Simulation summary

PBEsol on r²SCAN+rVV10 geometries predicts that an isolated slab with 6 metal-atom layers built from bulk P42/nmc HfO2 in the (101) orientation (indices based on a 3.6 × 3.6 × 5.2 Å unit cell, no adsorbates, 2 In_Hf + 1 V_O per 45 Å² cell, dopants at the slab center) (remark: not checked against measurements; the doped film is only metastable) has a solution energy (taking up bixbyite In2O3 and giving off monoclinic HfO2) of 0.910 eV per In and a size of the change in the vacuum-level discontinuity caused by doping of 0.59 eV.